Ti (#194), niobium on the titanium sublattice at the γus configuration for (10-10) slip by 1/3[-12-10] / DFT (r2SCAN) (remark: this method probably overstates the magnetism) / distance from Nb to its nearest atom (on the site nearest the fault plane) 2.708 Å / distance from Nb to its nearest atom (far from the fault) 2.879 Å
a-In–Ga–Zn–O with cation ratio In:Ga:Zn = 2:3:1, O atom (bonded to 2 In and 1 Ga; 3.10 Å from the defect) at an O vacancy holding one H (charge +1; as H on metal; the missing O was bonded to 2 In and 2 Ga; nearest metals Ga at 1.9 Å, In at 2.3 Å, Ga at 2.5 Å, In at 2.8 Å and Ga at 3.6 Å) / DFT (r2SCAN) (remark: such values missed their lab check; a learned potential made the glass) / quadrupole coupling C_Q of ¹⁷O 4.81 MHz / field-gradient asymmetry η 0.69
the gas-phase dissociative electron attachment e⁻ + WFCl4 → WFCl3 + Cl⁻ / CCSD(T)//ωB97X-D3(BJ) (remark: not checked against measurements) / thermochemical threshold energy at 0 K -0.50 eV
H-terminated Ge(110) (one H per surface Ge atom), etch step (*Ge)Ge(OH)3 + H2O(g) + NH3(g) → *GeH + Ge(OH)4(g) + NH3(g) (H2O breaking the last Ge-Ge back bond, with NH3 as the proton's relay; once the site has reacted with 2 H2O), 1.36 nm² cell / HSE06-D3(BJ)//r2SCAN+rVV10 (remark: r2SCAN+rVV10 missed its lab check on barriers) / activation barrier (from the adsorbed state) 0.94 eV / transition-state energy (relative to the separated reactants) -0.04 eV / overall barrier (largest rise from any state to a later one, desorption included) 0.94 eV
amorphous In-Ga-O with In:Ga = 1:5, Ga atom (neighbours O at 1.81, 1.89 and 1.89 Å; H at 1.59 Å; nearest metal Ga at 3.12 Å; 1.59 Å from the defect) at an O vacancy holding one H (charge +1; as H on metal; the missing O was bonded to 3 Ga; nearest metals Ga at 1.8 Å, Ga at 1.9 Å, Ga at 2.2 Å, Ga at 3.6 Å and Ga at 3.8 Å) / DFT (r2SCAN) (remark: such values missed their lab check; a learned potential made the glass) / quadrupole coupling C_Q of ⁷¹Ga -15.1 MHz / field-gradient asymmetry η 0.24
fluorite CaF2, In_{i}, in the lowest form on its migration path / DFT (r2SCAN) (remark: depends on the cell's size; a rival form or path lies close; not checked against measurements) / relaxation volume (charge +1, Fermi level at the valence band top) 31.0 Å³ / relaxation volume (charge +1, Fermi level at the conduction band bottom) 41.7 Å³
second transition state in the aqueous cleavage of the Si-Si bond of Si(OH)3-Si(SiH3)2GeH3 (a cluster model of SiGe) by water, 3 further explicit waters, in pure water, associative path; at this point: Si-Si breaks / B3LYP-D4/C-PCM / Si-Si distance (bond to the leaving group) 3.161 Å / magnitude of the imaginary frequency 59 cm-1
the reaction SiI3OCH(CH3)2* → SiI2OCH(CH3)2* + I* on Si/Ti-terminated C54-TiSi2(131) (axes a < b < c) / rev-vdW-DF2 (remark: it probably has a faster way to split) / Si-I distance in the transition state (breaking bond) 3.16 Å / magnitude of the transition state's imaginary frequency (rigid slab) 25 cm-1 / net Bader charge on the adsorbate in the transition state -0.98 e / zero-point correction to the forward barrier 0.00 eV
β-Si3N4 (P63/m), interstitial Fe, in its lowest form at each charge / DFT (r2SCAN) (remark: not checked against measurements) / transition level above valence band (+2/+1) 0.65 eV / pressure coefficient of the transition level's height above the valence band (+2/+1) -2 meV/GPa / pressure coefficient of the transition level's depth below the conduction band (+2/+1) 17 meV/GPa
AlP (F-43m) with Te on 1.56% of the P sites (3.8×10²⁰ cm⁻³), periodic array of neutral dopants, at the undoped r2SCAN lattice, no spin-orbit coupling / LAK on r2SCAN geometries (remark: not checked against measurements) / Fermi level above the conduction band edge 0.201 eV
amorphous In-Ga-Zn oxide (In:Ga:Zn = 1:1:2), O atom (of a hydroxyl; neighbours Zn at 2.10 Å (which has 4 O), Zn at 2.13 Å (4 O), In at 2.19 Å (5 O); H at 0.989 Å; 0.99 Å from the defect) at interstitial H (charge -1; as a hydroxyl; nearest metals Zn at 2.5 Å, Zn at 2.6 Å, Ga at 2.7 Å, In at 2.9 Å and Zn at 3.0 Å) / HSE06 ΔSCF on r2SCAN geometries (remark: a learned potential made the glass; metals trap two of the electrons, and in HSE06 such forms are almost never as stable as charge +1; includes a lasting rearrangement of the glass; without the cell's charged background, about 0.2 eV higher per unit of positive charge) / core-level O 1s binding-energy shift (relative to its element's mean in the defect-free film) 1.00 eV
4H-SiC, Ti_{Si}–O_{i} pair, in its lowest form at each charge / hybrid DFT (HSE06) (remark: not checked against measurements) / relaxation volume (charge 0) 14.8 Å³ / slope of the formation energy with tensile biaxial strain in the (001) plane (charge 0) -245 meV/% / slope of the formation energy with tensile strain under uniaxial stress along [100] (charge 0, minimum over orientations) -115 meV/% / slope of the formation energy with tensile strain under uniaxial stress along [100] (charge 0, maximum over orientations) -61 meV/%